Simulation summary

crystal  symmetry  case  functional  remark  result  measured
ordered Mg0.25Cd0.5Zn0.25O  No. 8  neutral V_Zn defect (site 1 of 2), 32-atom cell  GGA-PBEsol  -  M_tot per cell 1.901 Bohr magnetons; largest single-site spin moment (m_max) 0.484 Bohr magnetons  -
ordered In0.2Ga0.8P0.4Sb0.6  No. 8  As_Sb defect (next to 2 Ga and 2 In), 1 in 9  r2SCAN meta-GGA  -  unit cell dimension a 7.204 Å; unit-cell parameter b 21.03 Å; c-axis lattice parameter 4.173 Å; average bond length at the dopant site (4 nearest neighbors) 2.555 Å; per-atom volume change ΔV/V0 -1.507 %  -
V2AlC MAX phase  No. 194  Pd_Al defect, 1 in 8  r2SCAN meta-GGA  -  unit cell dimension a 2.885 Å; c-axis lattice parameter 13.18 Å; average bond length at the dopant site (12 nearest neighbors) 2.826 Å; per-atom volume change ΔV/V0 0.535 %  -
Rb2MgHF3  -  film with its surfaces parallel to the (100) planes, about 10 Å thick ({100} on the underlying tetragonal axes), with K for the outermost Rb  r2SCAN meta-GGA  -  IP 5.08 eV  -
Mg2Cd3S5  R-3m  (11-20) surface, 3.8 Å film  PBEsol+D3(BJ)  -  theoretical smallest valence-to-conduction band gap at the same k-point 1.542 eV  -
Sr2ScO3F  No. 129  (100) surface plane, 10.1 Å film  r2SCAN+D3(BJ)-ATM  -  IP 4.16 eV  -
HfWTi3C5  No. 160  neutral V_Ti defect (site 3 of 3), 40-atom cell  r2SCAN meta-GGA  -  avg. 1NN radial relaxation around the defect (+ outward, − inward) 0.074 Å; maximum host-atom displacement 0.079 Å  -
ordered Pb2SnSe1.5Te1.5  No. 1  neutral V_Se defect (site 1 of 3), 24-atom cell, from the pure elements  GGA-PBEsol  -  E_f 2.23 eV  -
TaAgS2  No. 194  neutral V_Ag defect, 32-atom cell  r2SCAN meta-GGA  -  avg. 1NN radial relaxation around the defect (+ outward, − inward) -0.041 Å; maximum host-atom displacement 0.041 Å  -
Ga2STe2  Cm  -  r2SCAN meta-GGA  -  unit cell dimension a 7.183 Å; unit-cell parameter b 12.02 Å; c-axis lattice parameter 4.133 Å; density 4.858 g/cm3; average nearest-neighbour interatomic distance 2.395 Å; average distance from S to its 2 nearest neighbors 2.229 Å  -
HfTi4MoN6  No. 12  (110) surface plane, 8.6 Å film  r2SCAN meta-GGA  -  E_surf 2.21 J/m²  -
Ca2MgRh3  P63/mmc  (10-10) surface, 4.7 Å film  GGA-PBEsol  -  electronic density of states near the Fermi level (within about 0.2 eV) 1.147 states/eV per atom  -
Sc15TaAg8Zn8  No. 107  -  HSE06 hybrid DFT  -  electronic density of states near the Fermi level (within about 0.4 eV) 0.561 states/eV per atom  -
Al8C3N4  No. 166  -  r2SCAN meta-GGA  -  unit cell dimension a 3.213 Å; c-axis lattice parameter 55.37 Å  a = 3.211 Å
Sc4GeO8  No. 12  (100) surface plane, 10.1 Å film  r2SCAN meta-GGA  -  E_surf 1.30 J/m²  -
CuHgF5  No. 12  Ag_Hg defect, 1 in 4  GGA-PBEsol  -  substitutional energy 0.72 eV  -
SnGeSi4  No. 164  In_Sn defect, 1 in 6  r2SCAN meta-GGA  -  electronic density of states near the Fermi level (within about 0.4 eV) 0.079 states/eV per atom  -
IrPt2S6  C2/m  sheet, 1 layer  HSE06+D3(BJ)  doubtful: it includes the strain energy of another functional's geometry  formation energy per atom -0.29 eV per atom  -
NiCu4Al2  No. 8  (010) surface plane, 3.6 Å film  GGA-PBEsol  -  workfunction 4.49 eV  -
BaCrSn2F8  No. 2  In_Sn defect, 1 in 6  r2SCAN meta-GGA  -  M_tot per cell 11 Bohr magnetons; largest single-site spin moment (m_max) 3.130 Bohr magnetons  -
Ni6ZnAl8  No. 148  Cu_Al defect (11-fold site), 1 in 16  rMS-RPBEl  -  electronic density of states near the Fermi level (within about 0.4 eV) 0.383 states/eV per atom  -
Sr2CaWN4  No. 31  -  DD-RSH-CAM  -  theoretical max. energy gap near EF 3.752 eV; theoretical E_gap (HOMO-LUMO) 3.752 eV  -
Al2Se5  No. 9  -  r2SCAN+D3(BJ)  -  formation energy per atom -0.68 eV per atom  -
Hf5Ge3  No. 193  In_Ge defect, 1 in 12  r2SCAN meta-GGA  -  substitutional energy 1.59 eV  -